First-principles data

compound  theory  remark  interfacial distance [Å]
Ta(110)/polar orthorhombic hafnia-type HfO₂(110)  r2SCAN+rVV10  -  1.65
Pt(111)/KBr(110)  r2SCAN+rVV10  -  2.75
Al(111)/NbC(001)  r2SCAN+rVV10  -  2.32
Re(0001) on ZnF2(100) (rutile structure)  r2SCAN+rVV10  the interface didn't stay intact  1.69
Pt(111)/MgO(001)  r2SCAN+rVV10  -  2.54
Ru(0001)/Mo-ended Mo₃Si(001)  r2SCAN+rVV10  -  1.70
CuAu(101)/MoO₃(100)  r2SCAN+rVV10  -  2.12
Nb(110)/NaCl(110)  r2SCAN+rVV10  -  2.11
Ir(111)/TaN-ended ε-TaN-type TaN(0001)  r2SCAN+rVV10  -  2.11
CuAu(101)/rock salt-type TaN(110)  r2SCAN+rVV10  -  2.06
AgMg(110)/MgSiN₂(100)  r2SCAN+rVV10  -  2.11
Sc(0001) on KBr(110) (rock salt structure)  r2SCAN+rVV10  -  2.45
W(110)/NaTaO₃(001)  r2SCAN+rVV10  -  1.38
Ce(111) on Pb-ended PbTiO3(100) (tetragonal perovskite structure)  r2SCAN+rVV10  -  2.58
Pd(001)/SnO₂(100)  r2SCAN+rVV10  -  1.63
Rh(001) on MgF2(110) (rutile structure)  r2SCAN+rVV10  -  2.11
Mo(110)/baddeleyite-type ZrO₂(1̄11)  r2SCAN+rVV10  -  1.49
Pt(111)/β-gallia-type Ga₂O₃(010)  r2SCAN+rVV10  -  2.06
Cr(110)/α-cristobalite-type SiO₂(111)  r2SCAN+rVV10  -  1.34
Ni(111) on ZnTiO3(10−14) (ilmenite structure)  r2SCAN+rVV10  -  1.33
CoAl(110)/Hf-ended SrHfO₃(101)  r2SCAN+rVV10  -  2.09
RuAl(110) on MgF2(101) (rutile structure)  r2SCAN+rVV10  -  2.15
CoAl(110)/SrF₂(111)  r2SCAN+rVV10  -  2.18
Bi(0001) on TiO2(001) (brookite structure)  r2SCAN+rVV10  -  2.53
Ir(111)/Cu₂O(111)  r2SCAN+rVV10  -  1.99
Na(110)/4H-type SiC(112̄0)  r2SCAN+rVV10  -  1.95
NiAl(110) on CaTiO3(001) (orthorhombic perovskite structure)  r2SCAN+rVV10  -  2.41
Pt(111)/BaSO₄(100)  r2SCAN+rVV10  -  2.20
Rh(001)/V-ended SrVO₃(001)  r2SCAN+rVV10  -  1.95
CuAu(101)/Y₂O₃(110)  r2SCAN+rVV10  -  2.29
TiAl(101)/Sr-ended SrMoO₃(001)  r2SCAN+rVV10  -  2.37
TiAl(101)/MgF₂(110)  r2SCAN+rVV10  -  2.15